Simulation summary

formula & symmetry & case & method & remark & result \\
\hline
monoclinic HfO$_2$ & - & H-Ca pair ($\mathrm{H_{i}}$–$\mathrm{Ca_{Hf}}$), net spin moment: 0 μB for charge +1, 1 μB for charge 0, metastable defect configuration for charge 0 & DD-r2SCAN & one charge is never the lowest (negative U); the carrier changes its orbital on the way; one vibration describes it poorly; from an extrapolated curve; such barriers missed their lab check, and real ones can be far lower & Marcus-theory energy barrier to electron capture, initial charge +1 0.08 eV \\
3C-SiC & F-43m & Au on Si's site, net spin 3 μB at charge 0 and 2 μB at charge -1 & HSE06 & the spin is unsure; such barriers missed their lab check, and real ones can be far lower & Marcus-theory energy barrier to electron capture, initial charge 0 0.11 eV; E$_b$,p (classical, CC diagram, q = -1 before capture) 2.04 eV; ΔE$_b$ for h⁺ capture (Marcus), initial charge state -1 1.96 eV \\
alpha-Al$_2$O$_3$ & R$\bar{3}$c & As on the Al site (AsAl), total magnetic moment 1 μB for q = +1 and 0 μB for q = 0 & DD-r2SCAN & one charge is never the lowest (negative U); such barriers missed their lab check, and real ones can be far lower & Marcus-theory energy barrier to electron capture, initial charge +1 2.41 eV; E$_b$,p (classical, CC diagram, q = 0 before capture) 2.17 eV; ΔE$_b$ for h⁺ capture (Marcus), initial charge state 0 1.33 eV \\
rutile TiO2 & P42/mnm & Hg on Ti's site, net spin 1 μB at charge +1 and 0 μB at charge 0 & r2SCAN & one charge is never the lowest (negative U); depends on the cell's size; from an extrapolated curve; such barriers missed their lab check, and real ones can be far lower & Marcus-theory energy barrier to electron capture, initial charge +1 0.41 eV \\